Calculated properties

- TaVNb2W2C6 [Amm2, no. 38]: rev-vdW-DF2 (remark: doubtful: it includes the strain energy of another functional's geometry) energy of mixing from TaNbWC3 and VNbWC3 in the I4mm structure 4.865 meV/atom